wurtzite GaN (P63mc), In on Ga's site next to a vacancy of N, charge +2, spin 1/2, about Cs symmetry, nucleus: Ga with 4 N at 1.92 to 2.01 Å, 5.19 Å from the atom with the most spin by HSE06 hybrid DFT (remark: rough, as it's sensitive to the k-mesh; the isotropic part lacks core polarization) -> principal ⁶⁹Ga hyperfine value (smallest in size) 15.9 MHz, principal ⁶⁹Ga hyperfine value (middle in size) 16.1 MHz, principal ⁶⁹Ga hyperfine value (largest in size) 20.7 MHz
zinc-blende GaP, Ru at the Ga position, charge -1, spin 1, about C3v symmetry, nucleus: Ga with 4 P at 2.37 to 2.38 Å, 3.84 Å from the atom with the most spin, mean of 3 alike by HSE06 hybrid DFT (remark: the ground state is unsure; the isotropic part lacks core polarization) -> principal ⁶⁹Ga hyperfine value (smallest in size) 56.6 MHz, principal ⁶⁹Ga hyperfine value (middle in size) 57.1 MHz, principal ⁶⁹Ga hyperfine value (largest in size) 63.3 MHz
beta-Ga$_2$O$_3$, In-Mg pair (In$_\text{Ga}$–Mg$_\text{Ga}$), charge 0, spin 1/2, on the Ga site with 6 O at a mean 2.00 Å and the Ga site with 6 O at a mean 2.00 Å, about C1 symmetry, nucleus: Ga with 4 O at 1.81 to 1.91 Å, 1.91 Å from the atom with the most spin by HSE06 hybrid DFT (remark: the isotropic part lacks core polarization) -> principal ⁶⁹Ga hyperfine value (smallest in size) -73.2 MHz, principal ⁶⁹Ga hyperfine value (middle in size) -78.3 MHz, principal ⁶⁹Ga hyperfine value (largest in size) -81.4 MHz